Formula; Space group; System; Method; Mean density of states in a window of roughly ±0.2 eV centred on E_F [states/eV per atom]
V3W3Mo2; Immm; (100) surface, 4.6 Å film; HSE; 0.761